tetragonal Cu₂MgGeTe₄ (space group I4̄2m, No. 121), +4.5% (001) biaxial strain | DFT (r2SCAN) (remark: without LO-TO splitting) | highest Γ-point phonon frequency 233 cm⁻¹